the product complex of the gas-phase reaction Al(CH3CH(CH3)O)(CH3)2 + Si(OCH3)(OSiH3)3 → Al(CH3CH(CH3)O)(CH3O)(CH3) + Si(CH3)(OSiH3)3 (singlet; second reactant: a molecular model of a methoxy group; surface modeled: silica) was studied in ωB97X-D3(BJ), where its r_Si–C (bond formed during the reaction) equals 1.84 Å and its Mayer bond index of the Si-C bond that the reaction creates equals 1.24.
Within DFT-PBEsol, the band of the wag of SiH2 bonded to Cl and Si (one mode per cell) at the reacting site after the step SiH2Cl2(g) → SiH2Cl* + Cl* (at the two atoms of one dimer (bare Si and bare Si)) on Si(001)-2×1 with all other surface sites capped by H (simulation cell of 2.4 nm²) (remark: not checked against measurements; the product may have lower forms; rough, from few k-points) is found to have an infrared intensity per cell, sum of the two in-plane polarizations of 54 km/mol.
Within ωB97M-V//ωB97X-D3(BJ), the gas-phase dissociation Sn(NHMe)(NEtMe) → Sn(NHMe) + NEtMe (remark: not checked against measurements) is found to have a bond strength (BDE, 0 K) of 2.60 eV.
Within ωB97M-V//ωB97X-D3(BJ), gaseous ZnMe(OSiH3) (name: methyl(siloxo)zinc) (remark: not checked against measurements) is found to have a vertical ionization potential of 10.38 eV, an adiabatic ionization potential of 9.84 eV, an adiabatic electron affinity Eea of 0.07 eV and an anion vertical detachment energy of 1.09 eV.
the gas-phase reaction Al(N(CH3)2)2(MeCp) → AlH(N(CH3)2)(MeCp) + CH3NCH2 was studied in transition-state theory on ωB97M(2)//PBE0-D3(BJ) with Lindemann falloff (remark: the same calculation in ωB97M-V missed its lab check on main-group rates), where its log10(k_uni/s⁻¹) at 300 °C, 100 Pa N2 buffer gas equals -3.5.
V_N-H_i in β-Si3N4 (charge -1, spin 1/2, on the N site with 3 Si at a mean 1.74 Å, about C1 symmetry, nucleus: N with 3 Si at 1.73 to 1.77 Å, 1.77 Å from the atom with the most spin) was studied in PBEsol on HSE06 geometries (remark: this charge is never the stable one), where its isotropic ¹⁴N hfcc equals 34.0 MHz, its ¹⁴N anisotropic hyperfine constant b (A∥ = a + 2b) equals 2.45 MHz, its e²Qq/h (¹⁴N) equals -2.07 MHz and its spin density integrated over the atom's Voronoi cell equals 0.064 electrons.
Within DFT-r2SCAN, an O vacancy near the interface of amorphous Al2O3 on amorphous InGaZn4O7 (2.6 Å into the amorphous InGaZn4O7 from interface 2, total charge +1, reaction: H in the O vacancy → the vacancy + H on a nearby anion) (remark: one path at one site in one model; not checked against measurements) is found to have an activation energy of the forward reaction of 1.65 eV.
Within r2SCAN+rVV10//rev-vdW-DF2, TiCpCl2 adsorbed on Si-terminated C54-TiSi2(111) precovered with 18.4 Si per nm² (A = 1.36 nm²) (remark: the same calculation in rev-vdW-DF2 missed its lab check on clean surfaces; the surface itself rearranges; the layer rearranges into a lower form than its reference; an adsorbed state may be short-lived; the layer is metastable) is found to have a ΔE_form (ref. Ti(s), CH4(g), HCl(g), H2(g)) of 0.85 eV and a change in E_ads with respect to the pristine surface (positive = less strongly bound) of -0.89 eV.